rubidium tungsten bromide (Rb2WBr6) (#225) by HSE06+SOC → calculated bandgap 0.00 eV
Mg$_{4}$La$_{2}$AuAg (Amm2, orthorhombic) by DFT-PBEsol → calculated bandgap 0.00 eV
SnO$_{2}$ (Fd-3m, cubic) by QSGW → calculated bandgap 5.09 eV [experiment: SnO2 (phase not stated): band gap 3.5 eV (before swift heavy ion irradiation)]
MgNiZn$_{10}$ (Imm2, orthorhombic) by DFT-HSE06 → calculated bandgap 0.00 eV
AgCuS$_{6}$ (C2/m, monoclinic) by DFT-HSE06 → calculated bandgap 0.00 eV
In$_{7}$NAs$_{6}$ (R3m, rhombohedral), -0.8% biaxial strain parallel to (0001) by DFT-HSE06 → calculated bandgap 0.00 eV
TaV$_{3}$Au$_{8}$ (Immm, orthorhombic) by DFT-PBEsol (remark: doubtful) → calculated bandgap 0.00 eV
In$_{2}$NP (P4/nmm, tetragonal), at 2 GPa by DFT-HSE06 → calculated bandgap 0.00 eV